Computed values

Formula; Symmetry; System; Theory; Result
Mg2ScZn; P4mm; -; HSE06; "DOS near EF (about ±0.2 eV) 0.487 states/eV per atom; average Fermi velocity 5.832 10⁵ m/s"
CsNaMg2Sb2; P4mm; neutral Na vacancy, 24-atom cell, from the pure elements; r2SCAN; defect formation enthalpy ΔHf 1.47 eV